{"compound": "hexafluorobutadiene adsorbed on bare Ru(0001)", "system": "adsorbed without dissociation, 0.99/nm²", "method": "vdW-DF2", "closest bonding distance of adsorbate C to surface Ru [Å]": 2.13}